PBEsol predicts that TiW2Al5 [P4/mmm] has a volume of 15.1 Å³ per atom.